compound & system & method & remark & S 2p3/2 core ionization energy (relative to the vacuum level of the surface with no adsorbate, calibrated using one experimental peak) [eV] \\
\hline
silanol-terminated SiO$_{2}$ (α-cristobalite, (101) face) with 4.9 single ≡Si–OH sites per nm² & S atom (in CoHS; bonded to H and Co; accepting an H bond from O) of the adsorbed product of the step O-Co(C5H5)* + H2S → O-Co(SH)* + CpH (earlier: CoCp2 binds at O-H and loses Cp as CpH), coverage 0.61 per nm² & HSE06 ΔSCF on r2SCAN+rVV10 geometries & its lab check passed, but had no case like this; the product may have lower forms & 167.89 \\